Simulation summary

crystal; method; result
Ni3Si (100) [Pm-3m]/SrZnF4 (001) [I41/a]; r2SCAN+rVV10; "shortest interatomic distance across the interface 2.07 angstrom; potential step due to the interface dipole 1.20 eV"
I41/amd Sn(101) on I-42d ZnSnAs2(101); r2SCAN+rVV10; "shortest interatomic distance across the interface 2.69 angstrom; potential step due to the interface dipole -0.711 eV"
Pd2B (101) [Pnnm]/Ba5Ta4O15 (0001) [P-3m1]; r2SCAN+rVV10; "shortest interatomic distance across the interface 2.41 angstrom; potential step due to the interface dipole 2.62 eV"
K (100) [Im-3m]/LiBr (100) [Fm-3m]; r2SCAN+rVV10; "shortest interatomic distance across the interface 3.80 angstrom; potential step due to the interface dipole 0.398 eV"
ScGe2 (010) [Cmcm]/MgCN2 (01-12) [R-3m]; r2SCAN+rVV10; "shortest interatomic distance across the interface 2.41 angstrom; potential step due to the interface dipole 0.554 eV"
Zr (10-11) [P63/mmc]/Ga4GeO8 (20-1) [C2/m], fit 2; r2SCAN+rVV10; "shortest interatomic distance across the interface 2.05 angstrom; potential step due to the interface dipole -2.31 eV"
YPd3 (111) [Pm-3m]/Sb2Te3 (0001) [R-3m]; r2SCAN+rVV10; "shortest interatomic distance across the interface 2.62 angstrom; potential step due to the interface dipole -0.185 eV"
TaRu (101) [P4/mmm]/Cu3TaS4 (110) [P-43m]; r2SCAN+rVV10; "shortest interatomic distance across the interface 2.41 angstrom; potential step due to the interface dipole -0.982 eV"
Pnma Ni2Si(001) on P42/mnm Bi2MgO6(101); r2SCAN+rVV10; "shortest interatomic distance across the interface 1.61 angstrom; potential step due to the interface dipole -1.17 eV"
V3Sb (111) [Pm-3n]/MoTe2 (0001) [P63/mmc]; r2SCAN+rVV10; "shortest interatomic distance across the interface 2.74 angstrom; potential step due to the interface dipole -0.583 eV"
Pm-3m SrTl(110) on P-3m1 BaMg2As2(0001); r2SCAN+rVV10; "shortest interatomic distance across the interface 2.93 angstrom; potential step due to the interface dipole -0.0461 eV"
Fm-3m Ir2P(100) on I41/amd BaCu2O2(001); r2SCAN+rVV10; "shortest interatomic distance across the interface 2.19 angstrom; potential step due to the interface dipole 2.61 eV"
CoSi (110) [P213]/BaHBr (001) [P4/nmm], fit 2; r2SCAN+rVV10; "shortest interatomic distance across the interface 2.75 angstrom; potential step due to the interface dipole 0.441 eV"
Cu (100) [Fm-3m]/Lu2Ti2O7 (100) [Fd-3m]; r2SCAN+rVV10; "shortest interatomic distance across the interface 1.94 angstrom; potential step due to the interface dipole 0.478 eV"
ZrN (100) [Fm-3m]/Cs2ZrCl6 (100) [Fm-3m]; r2SCAN+rVV10; "shortest interatomic distance across the interface 2.78 angstrom; potential step due to the interface dipole 0.0280 eV"
Re (10-10) [P63/mmc]/GeO2 (100) [P42/mnm]; r2SCAN+rVV10; "shortest interatomic distance across the interface 2.03 angstrom; potential step due to the interface dipole -0.743 eV"
TiSi (001) [Pnma]/Al2TiO5 (011) [Cmcm]; r2SCAN+rVV10; "shortest interatomic distance across the interface 2.01 angstrom; potential step due to the interface dipole 0.235 eV"
Ga (001) [Cmce]/AlGaN2 (100) [Pmc21] [wurtzite (11-20)]; r2SCAN+rVV10; "shortest interatomic distance across the interface 1.96 angstrom; potential step due to the interface dipole -0.168 eV"
Pm-3m ZrIr3(100) on I-42m Cu2ZnSiTe4(001); r2SCAN+rVV10; "shortest interatomic distance across the interface 2.57 angstrom; potential step due to the interface dipole 0.300 eV"
Ta2C (0001) [P-3m1]/Be2C (111) [Fm-3m]; r2SCAN+rVV10; "shortest interatomic distance across the interface 2.42 angstrom; potential step due to the interface dipole 1.79 eV"
IrO2 (100) [P42/mnm]/Y3TaO7 (100) [C2221]; r2SCAN+rVV10; "shortest interatomic distance across the interface 1.87 angstrom; potential step due to the interface dipole 2.40 eV"
I41md NbP(001) on I4/mmm SrO2(001); r2SCAN+rVV10; "shortest interatomic distance across the interface 1.76 angstrom; potential step due to the interface dipole -0.904 eV"
W2B (001) [I4/mcm]/SrSnO3 (010) [Pnma]; r2SCAN+rVV10; "shortest interatomic distance across the interface 2.04 angstrom; potential step due to the interface dipole 1.28 eV"
W2B (001) [I4/mcm]/CaSnO3 (010) [Pnma]; r2SCAN+rVV10; "shortest interatomic distance across the interface 1.92 angstrom; potential step due to the interface dipole 1.55 eV"
P63/mmc C(0001) on P21/c XeF3(010), fit 2; r2SCAN+rVV10; "shortest interatomic distance across the interface 2.75 angstrom; potential step due to the interface dipole -0.835 eV"
Ta5B6 (010) [Cmmm]/TbHg (110) [Pm-3m]; r2SCAN+rVV10; shortest interatomic distance across the interface 2.45 angstrom
Ca (111) [Fm-3m]/C (111) [Fd-3m], fit 2; r2SCAN+rVV10; shortest interatomic distance across the interface 2.24 angstrom
Ti5Al2C3 (0001) [R-3m]/Ba2HfS4 (001) [I4/mmm]; r2SCAN+rVV10; "shortest interatomic distance across the interface 2.41 angstrom; potential step due to the interface dipole 2.96 eV"
Pmmn RuB2(001) on P212121 BaGeO3(001); r2SCAN+rVV10; "shortest interatomic distance across the interface 2.20 angstrom; potential step due to the interface dipole 2.17 eV"
Cmcm YSi(010) on Pm-3m SrZrO3(110); r2SCAN+rVV10; "shortest interatomic distance across the interface 2.17 angstrom; potential step due to the interface dipole -0.291 eV"
Zr (0001) [P63/mmc]/MoS2 (0001) [P63/mmc], fit 2; r2SCAN+rVV10; "shortest interatomic distance across the interface 2.51 angstrom; potential step due to the interface dipole -0.543 eV"
Rh (100) [Fm-3m]/KMnF3 (100) [Pm-3m]; r2SCAN+rVV10; "shortest interatomic distance across the interface 2.47 angstrom; potential step due to the interface dipole 1.00 eV"